Calculated properties

PBEsol predicts that CaScCu2Si2 (P-3m1) has a lowest optical phonon at the zone centre (negative if imaginary) of 75.19 cm⁻¹.

PBEsol predicts that CuTi₃ (Pm3̄n) (on the lattice of Ti3Au) has a lowest optical phonon at the zone centre (negative if imaginary) of 118.7 cm⁻¹.